Simulation summary

Q: What does PBEsol give for Sn substituting for Al in In3AlPAs3 (space group Pm) (1 in 4) (remark: doubtful)?
A: The ΔE_sub is 1.2 eV.

Q: What does PET-OMat-S (machine-learned potential) give for NbV3Cu8 (space group C2/m)?
A: The ΔE_f is 0.1 eV per atom.

Q: What does PBEsol give for Mg2 S3 Se2 Te5 Zn8 (space group Pm, no. 6)?
A: The electron effective mass m* is 0.12 m_0.

Task: estimate the r2SCAN+rVV10 result for the (001) surface of MgMnF4 (space group C2/c) (3.6 Å film).
Answer: ionisation energy 6.5 eV

Q: What does PBEsol give for the neutral nickel vacancy in Au1 Ni1 V2 (space group P4/mmm, no. 123) (supercell of 32 atoms)?
A: The electronic density of states near the Fermi level (within about 0.4 eV) is 1.066 states/eV per atom.

Task: estimate the PBEsol result for CsZnInCl6 (space group P312).
Answer: unit-cell edge length a 6.450 Å and c 7.766 Å

Task: estimate the HISS result for copper incorporated on the nickel sublattice (site 3 of 4) in Co1 Fe2 Ni4 Pt7 (space group P4mm, no. 99) (doped with 25% copper).
Answer: electronic density of states near the Fermi level (within about 0.4 eV) 0.288 states/eV per atom, spin polarisation in the vicinity of the Fermi level -29.64 %, net spin magnetic moment per cell 15.25 μB and largest local magnetic moment (spin contribution) 3.548 μB

Q: What does SevenNet-l3i5 (machine-learned potential) give for iron incorporated on the iridium sublattice in Bi1 Ga1 Ir2 Nb2 (space group Fdd2, no. 43) (sublattice concentration 1/8)?
A: The ΔE_sub is 0.5 eV.

Q: What does PBEsol give for neutral indium on the palladium site (site 2 of 5) in In1 Pd14 Sb1 (space group P4/mmm, no. 123) (supercell of 32 atoms)?
A: The electronic density of states near the Fermi level (within about 0.4 eV) is 0.933 states/eV per atom.

Task: estimate the TM result for the (110) surface plane of Co1 La1 P2 Pd1 (space group P4/nmm, no. 129) (8.2 Å thick).
Answer: electron work function 3.9 eV

Q: What does AM05 give for the (100) surface plane of As1 Ca1 F1 Ru1 (space group P4/nmm, no. 129) (12.1 Å thick)?
A: The electron work function is 3.4 eV.

Task: estimate the r²SCAN result for the neutral iron vacancy in Fe2 Pt1 (space group Fd-3m, no. 227) (supercell of 24 atoms).
Answer: electronic density of states near the Fermi level (within about 0.4 eV) 0.512 states/eV per atom, spin polarisation in the vicinity of the Fermi level -51.73 %, net spin magnetic moment per cell 45.69 μB and largest local magnetic moment (spin contribution) 2.990 μB